First-principles data

1. NdGeBi (space group Cmcm): GGA-PBEsol density of states within about 0.2 eV of the Fermi energy 1.786 states/eV per atom, DOS spin polarization near EF 79.26 %, maximum local spin moment 3.059 μB
2. ZrNbN2 (space group P4/mmm): WC density of states within about 0.2 eV of the Fermi energy 0.451 states/eV per atom, mean carrier speed at the Fermi energy 8.290 10⁵ m/s